Simulation summary

Al5 La3 Ni1 (#189) by PBEsol => lowest Γ-point phonon frequency excluding acoustic modes (imaginary reported as negative) 89.03 cm^-1, ab-plane electron-phonon resistivity at 300 K 108.4 micro-ohm cm, phonon resistivity ρph parallel to c at T = 300 K 86.64 micro-ohm cm, electron-phonon mass enhancement parameter λ 0.559, average distance an electron travels between collisions at 300 K 2.426 nm
AlGa2P2Sb (Cm), -1% biaxial strain in the (100) plane by PBEsol => lowest Γ-point phonon frequency excluding acoustic modes (imaginary reported as negative) 68.06 cm^-1